Calculated properties

We ran harmonic transition-state theory on optB88-vdW//rev-vdW-DF2 on the reaction Ru(CH2CHCHCH2)(PhEt)* → Ru(PhEt)* + CH2CHCHCH2* on Ru(0001) precovered with 3.8 NH per nm² (1.59 nm² cell, PhEt: ethylbenzene) (remark: the same calculation in rev-vdW-DF2 missed its lab check on clean surfaces' barriers; the barrier may be far too high, as the path may not begin at the reactant's lowest pose; DFT didn't follow the whole path; may be too fast, as any rise to the separated fragments isn't counted) and found that its log10 of the reactive uptake coefficient at 300 °C, excluding site blocking by the layer is 0.0.